Calculated properties

When Ba3HfTi2O9 [Cmmm] is calculated with DFT (r2SCAN), the calculated density is 6.883 g/cm3, the average nearest-neighbor distance is 2.156 Å, the length of lattice vector a is 5.725 Å, the unit-cell parameter b is 17.17 Å, the c-axis length is 4.075 Å and the mean distance d_avg of the 6 nearest atoms from the Hf site is 2.076 Å.

When BaTi2SnS6 [P4/mmm] is calculated with DFT (PBE), the calculated density is 4.109 g/cm3, the average nearest-neighbor distance is 2.579 Å, the length of lattice vector a is 4.805 Å, the c-axis length is 9.525 Å and the mean distance d_avg of the 12 nearest atoms from the Ba site is 3.434 Å.